- intermetallic Y2PtZn in P4/mmm, (1 1 0) surface plane, 7.5 Å thick: DFT (PBEsol) (remark: doubtful: it includes the strain energy of another functional's geometry) surface energy per unit area 1.2 J/m2
- NbO2 in C2/m, (001) surface, 12.6 Å film: DFT (PBEsol) surface energy per unit area 0.9 J/m2
- GeSi3C3Sn in R3m, (11-20) surface, 5.0 Å film: MACE-MPA-0 (machine-learned potential) surface energy per unit area 1.2 J/m2
- mitrofanovite Pt3Te4 in R-3m, (10-11) surface plane, 3.4 Å thick: PET-OMAD-S (machine-learned potential) surface energy per unit area 0.6 J/m2
- Sn5SeTe4 in R-3m, (11-20) surface plane, 4.4 Å thick: DFT (PBEsol) surface energy per unit area 0.3 J/m2
- MgZnO2 (magnesium zinc oxide) in R3m, (11-20) surface plane, 8.1 Å thick: rigid-ion Morse (force field) surface energy per unit area 1.3 J/m2
- SnPbSTe in R3m, (11-20) surface plane, 8.8 Å thick: MACE-MPA-0 (machine-learned potential) surface energy per unit area 0.2 J/m2
- L10 PdPt, (1 0 1) surface plane, 9.0 Å thick: PET-OMAD-S (machine-learned potential) surface energy per unit area 1.6 J/m2
- B2 YCu, (1 1 0) surface plane, 14.8 Å thick: MACE-MPA-0 (machine-learned potential) surface energy per unit area 1.0 J/m2
- In2GaAsSb2 in Imm2, (010) surface, 6.7 Å film: RPBE surface energy per unit area 0.4 J/m2
- L10 FePd, (1 1 0) surface plane, 9.4 Å thick: DFT (PBE) (remark: doubtful: it includes the strain energy of another functional's geometry) surface energy per unit area 1.8 J/m2
- WMo2Si6 (tungsten molybdenum silicide) in C222, (0 0 1) surface plane, 6.6 Å thick: optB86b-vdW (remark: doubtful: it includes the strain energy of another functional's geometry) surface energy per unit area 2.3 J/m2
- HfTiO4 (hafnium titanium oxide) in I-4m2, (1 0 0) surface plane, 5.8 Å thick: DFT-LDA surface energy per unit area 1.0 J/m2
- MnP-type PdSn, (1 0 0) surface plane, 9.3 Å thick: MACE-MPA-0 (machine-learned potential) surface energy per unit area 1.1 J/m2
- MoPt2-type VNi2, (0 1 0) surface plane, 8.8 Å thick: MEAM (force field) surface energy per unit area 2.5 J/m2
- ZnTe (zinc telluride), (1 1 0) surface plane, 6.6 Å thick: bond-order (force field) surface energy per unit area 0.7 J/m2 [experiment: surface energy 0.56 J/m² ((110) face, fracture energy, fracture experiments)]
- NiAs-type VP in P63/mmc, (10-10) surface plane, 13.6 Å thick: CHGNet 0.3.0 (machine-learned potential) surface energy per unit area 0.7 J/m2
- Li2ZrF6 in P-31m, (10-10) surface, 17.2 Å film: PET-MAD-S 1.6+D3(BJ) (machine-learned potential) surface energy per unit area 0.5 J/m2
- intermetallic PtPb4 in P4/nbm, (1 0 0) surface plane, 13.4 Å thick: DFT (r2SCAN) (remark: doubtful: it includes the strain energy of another functional's geometry) surface energy per unit area 0.6 J/m2
- HfZrCN in R3m, (11-20) surface plane, 8.1 Å thick: rev-vdW-DF2 (remark: doubtful: it includes the strain energy of another functional's geometry) surface energy per unit area 3.5 J/m2
- K4HfCS6 in Imm2, (0 1 0) surface plane, 5.7 Å thick: SevenNet-l3i5 (machine-learned potential) surface energy per unit area 0.3 J/m2
- TaNbAsP in Imm2, (0 1 0) surface plane, 5.2 Å thick: PET-OMAD-S (machine-learned potential) surface energy per unit area 2.7 J/m2
- Nb2C in Pnma, (100) surface, 16.3 Å film: DFT (PBE) (remark: doubtful: it includes the strain energy of another functional's geometry) surface energy per unit area 3.1 J/m2
- intermetallic TaWMo in Fmm2, (1 0 0) surface plane, 6.4 Å thick: DFT (r2SCAN) (remark: doubtful: it includes the strain energy of another functional's geometry) surface energy per unit area 3.8 J/m2